Ti4NbNi (space group P4/mmm) by DFT (r2SCAN) -> principal EFG component Vzz at the Nb site -0.64 ×10²¹ V/m², η of the EFG at Nb 0.00, Nb quadrupolar coupling magnitude 4.96 MHz, highest Nb NQR frequency 0.826 MHz, principal EFG component Vzz at the Ni site -1.14 ×10²¹ V/m², η of the EFG at Ni 0.00